{"compound": "Ta4WTe10", "space_group": "#8", "system": "neutral missing Ta atom (v(Ta)) (site 4 of 4), 45-atom supercell", "method": "rev-vdW-DF2", "D(E) averaged from about 0.4 eV below to about 0.4 eV above EF [states/eV per atom]": 0.620}